Fe₂SnBr₈ (#12) by r²SCAN+U+rVV10 => sizes of spin moments (with spin-orbit coupling, Fe) 3.84 μB, sizes of spin moments (with spin-orbit coupling, Br) 0.13 μB